Compound & Space group & System & Functional & Result \\
\hline
Na$_2$BaNb$_2$O$_7$ & I4/mmm, No. 139 & - & DFT-r2SCAN & ρ 4.979 g/cm^3; average nearest-neighbor distance 2.078 Å; a-axis lattice constant 4.049 Å; unit cell dimension c 19.57 Å; mean bond length between the Na site and its 4 nearest neighbours 2.220 Å \\
Pd$_5$Ga & Pmmn, No. 59 & - & DFT-r2SCAN & ρ 11.32 g/cm^3; average nearest-neighbor distance 2.717 Å; a-axis lattice constant 3.882 Å; lattice parameter b 8.251 Å; unit cell dimension c 5.511 Å; mean bond length between the Ga site and its 12 nearest neighbours 2.740 Å \\
SrCuSi$_2$ & Cmcm, No. 63 & - & DFT-r2SCAN & ρ 4.495 g/cm^3; average nearest-neighbor distance 2.601 Å; a-axis lattice constant 4.328 Å; lattice parameter b 17.57 Å; unit cell dimension c 4.029 Å; mean bond length between the Cu site and its 5 nearest neighbours 2.455 Å \\
Rb$_2$NaCrI$_6$ & P-3m1, No. 164 & - & DFT-HSE06 & ρ 3.761 g/cm^3; average nearest-neighbor distance 3.010 Å; a-axis lattice constant 8.172 Å; unit cell dimension c 7.691 Å; mean bond length between the Na site and its 6 nearest neighbours 3.172 Å \\
Hf2Ag5 & I4/mmm & - & DFT-PBEsol & ρ 11.77 g/cm^3; average nearest-neighbor distance 2.879 Å; a-axis lattice constant 3.047 Å; unit cell dimension c 27.25 Å; mean bond length between the Hf site and its 12 nearest neighbours 3.017 Å \\
Co$_4$Pd$_5$PtNi$_2$ & P1, No. 1 & P1 chemical order, 25% hetero-pairs & DFT-r2SCAN & ρ 11.34 g/cm^3; average nearest-neighbor distance 2.520 Å; a-axis lattice constant 5.340 Å; lattice parameter b 5.344 Å; unit cell dimension c 6.893 Å \\
MgTiGe2O7 & C2, monoclinic & - & DFT-HSE06 & ρ 4.284 g/cm^3; average nearest-neighbor distance 1.778 Å; a-axis lattice constant 6.586 Å; lattice parameter b 8.250 Å; unit cell dimension c 4.847 Å; angle between the a and c axes of the conventional cell 104.2 ° \\
MgZnSe$_2$ & Aem2, No. 39 & - & DFT-HSE06 & ρ 4.167 g/cm^3; average nearest-neighbor distance 2.496 Å; a-axis lattice constant 8.252 Å; lattice parameter b 8.233 Å; unit cell dimension c 11.62 Å \\
Mn$_3$Mg$_3$Se$_2$Te$_4$ & Cm, No. 8 & - & DFT-PBEsol & ρ 4.245 g/cm^3; average nearest-neighbor distance 2.617 Å; a-axis lattice constant 16.14 Å; lattice parameter b 4.408 Å; unit cell dimension c 10.32 Å; angle between the a and c axes of the conventional cell 105.2 ° \\
Ba$_2$Cu$_3$ & R-3m, No. 166 & - & DFT-r2SCAN & ρ 5.375 g/cm^3; average nearest-neighbor distance 3.001 Å; a-axis lattice constant 4.458 Å; unit cell dimension c 25.06 Å; average distance from the Cu site to the atoms in its nearest-neighbour shell 2.929 Å \\
Zr$_4$Ni$_5$Pt$_3$Sn$_4$ & P-43m, No. 215 & - & DFT-r2SCAN & ρ 10.76 g/cm^3; average nearest-neighbor distance 2.748 Å; a-axis lattice constant 6.424 Å; mean bond length between the Pt site and its 8 nearest neighbours 2.801 Å \\
Ca$_3$Cd$_2$As$_4$ & C2/m, No. 12 & - & DFT-r2SCAN & ρ 4.915 g/cm^3; average nearest-neighbor distance 2.755 Å; a-axis lattice constant 15.68 Å; lattice parameter b 4.347 Å; unit cell dimension c 6.946 Å; angle between the a and c axes of the conventional cell 113.0 ° \\